Simulation summary

When Al<sub>2</sub>BAs<sub>3</sub> (space group P3m1) is calculated with PBEsol (remark: without LO-TO splitting), the top optical phonon is 628 cm-1.

When ordered Cd<sub>0.25</sub>Zn<sub>0.75</sub>S<sub>0.75</sub>Se<sub>0.25</sub> (space group Pmm2) is calculated with PBEsol+D3(BJ)-ATM, the hole mass (harmonic mean over directions) is 0.333 m_e, the shear modulus (Hill average) is 27.28 GPa, the Young's modulus (Hill average) is 73.03 GPa, the Poisson's ratio (Hill average) is 0.338 and the longitudinal speed of sound in a polycrystal is 4.804 km/s.

We ran rev-vdW-DF2 on AlCsS<sub>2</sub> (space group C2/c) and found that its calculated band gap is 3.33 eV.

When Hg<sub>2</sub>Au<sub>2</sub>YMg (space group P-3m1) is calculated with mBEEF, the volume is 21.1 Å³/atom.